First-principles data

formula  space group  case  method  result
monoclinic Bi2Sb2SeTe5  Cm  (010) face, 4.3 Å film  PBEsol  theoretical band gap 1.2 eV
O1-NiO2  P-3m1  two-dimensional structure, 1 layer  vdW-DF  IP 8.5 eV